Computed values

## AgCl(100) slab, reaction Ag* + Cl* + Hacac(g) → Ag(acac)* + HCl(g) at a top Ag atom (originally bonded to 4 Cl), 1.81 nm² supercell
ωB97M-V//r²SCAN+rVV10 results
remark: not checked against measurements; the whole slab distorted, so it may not be the real surface
reaction energy of ligand uptake: 1.07 eV

## clean monoclinic ZrO2(-111) surface, F atom (in C5HF6O2; bonded to C; one of 6 alike) of reacted hexafluoroacetylacetone (enol) (split into C5HF6O2 (on Zr) and H (on O)), surface coverage 0.75 nm⁻²
r²SCAN on r²SCAN+rVV10 geometries results
remark: other products may be lower
ground-state q_Bader(F): -0.66 e
F Bader charge (core-hole state, incl. hole charge): 0.06 e
ΔN_Bader of the adsorbate (core-hole state minus ground state, overestimates charge transfer): 0.09
highest minus lowest initial-state F 1s core-level shift (CLS) among like atoms: 0.43 eV

## bare ruthenium (0001) substrate, band of the Ru-C stretch of CH2 bonded to C and three Ru (mixed with the skeletal bend at Ru bonded to C and 9 Ru; one mode per cell) at the reacting site before the step Et* + H* → C2H6 (earlier: C2H6 dissociates at a bond to H), 1.0 nm² surface cell
DFT (PBEsol) results
remark: not checked against measurements
absolute IR intensity A per cell (E-field perpendicular to the surface): 0.1 km/mol

## gaseous Mo(N2), name: (dinitrogen)molybdenum
B2GP-PLYP-D3(BJ)//ωB97X-D3(BJ) results
remark: not checked against measurements
adiabatic ionisation energy: 6.28 eV
EA_vert: 0.54 eV
AEA: 0.56 eV
E(neutral) − E(anion) at the anion's equilibrium geometry: 0.57 eV